SiO2 on Si(001) (model 3), Si atom (bonded to 4 Si at 2.35 to 2.48 Å; 2.2 Å from the defect's centre; 7.6 Å into the Si from the interface) at a Si vacancy (charge -1; spin moment 1 μB; 8.8 Å into the Si from the interface) in a stack by r²SCAN ΔSCF on HSE06 geometries (remark: atoms' shifts narrowly missed their lab check; one small model of the interface; the mean of any spin-split line; atoms move off their sites; the frozen core made Si's shifts 12% too large in test molecules) → core-level Si 2p binding-energy shift (relative to the mean line inside the Si without the defect) -0.48 eV